Simulation summary

Compound	Symmetry	Functional	Elastic stiffness constant C44 [GPa]	Largest normal-mode wavenumber at the simulation cell's Brillouin-zone center [cm^-1]	Poisson's ratio ν_H in the Hill approximation
Fe₆In₂B	P6̄2m, hexagonal	DFT-PBEsol	77.32	590.3	0.368